Simulation summary

r2SCAN+SOC gives a (010)-oriented surface of Sn₅BaTe₆ (C2/m) (film thickness 13.6 Å) an ionization energy of 4.90 eV.
vdW-DF-C09 gives a two-dimensional crystal of Mo₂VTaO₁₁ (R3m) (2-layer) (remark: doubtful) an electron affinity of 7.46 eV.
GGA-PBEsol predicts that a (100)-oriented surface of AlRh₂Ta (I4/mmm) (film thickness 6.1 Å) has a surface energy of 2.57 J/m2.
DFT-LDA predicts that substitutional Re on the Nb site (ReNb) in Nb₂SrBa₃O₉ (P3̄m1) (25% Re substitution) has a net spin moment of the cell of 1.972 μB and a largest spin moment on one atom of 1.148 μB.
HSE06 hybrid DFT gives LaSbP2 (Cm) (remark: doubtful) a calculated gap between filled and empty levels of 0.105 eV.
HSE06 hybrid DFT predicts that the neutral Mg vacancy (VMg) in Mg₃BN₃ (P6₃/m) (28-atom supercell, referenced to the pure elements) has a formation energy of 5.21 eV.
HISS predicts that Nb₅Se₄ (I4/m) has a density of states within about 0.4 eV of the Fermi level of 0.387 states/eV per atom.
r2SCAN meta-GGA gives Al₄Cu₂CoPt (I4/mmm) a density of 7.872 g/cm³, a mean distance to the nearest neighbour of 2.559 Å, a lattice constant a of 5.964 Å, a lattice constant c of 5.800 Å, a mean distance from Cu to its 8 nearest neighbours of 2.559 Å and a mean distance from Co to its 8 nearest neighbours of 2.559 Å.
GGA-PBEsol gives the (010) surface of YAsSe (Pnma) (9.6 Å film) a surface energy of 1.29 J/m2.
r2SCAN meta-GGA gives Nb₃ZrC₃ (R3m) a density of states within about 0.2 eV of the Fermi level of 0.648 states/eV per atom.
r2SCAN+D3(BJ)-ATM predicts that the (10-11) surface of MgBe2N2 (P-3m1) (11.4 Å film) has an electron affinity of 0.94 eV.
vdW-DF2 predicts that Al₂CoFe₄ (R3̄m) has a density of states within about 0.2 eV of the Fermi level of 0.873 states/eV per atom, a spin polarisation near the Fermi level of -17.66 % and a largest spin moment on one atom of 2.173 μB.
GGA-PBEsol gives substitutional Si on the C site (SiC) in RhU₂C₂ (I4/mmm) (1-in-10 replacement) a lattice constant a of 3.462 Å, a lattice constant c of 12.41 Å, a mean distance from the doped site to its 6 nearest neighbours of 2.590 Å and a change in volume per atom of 3.255 %.
optB88-vdW predicts that a (112̄0)-oriented surface of Zn₂MgO₃ (P3̄m1) (film thickness 7.5 Å) (remark: doubtful: it includes the strain energy of another functional's geometry) has a surface energy of 2.15 J/m2.
r2SCAN meta-GGA gives La3SiN3O2 (Fmm2) a lattice constant a of 9.701 Å, a lattice constant b of 11.12 Å and a lattice constant c of 9.554 Å.
MACE-MPA-0 (machine-learned potential) predicts that a neutral Sb vacancy in Rb5AgSb2 (R-3m) (32-atom cell, from the pure elements) has a formation energy of 2.44 eV.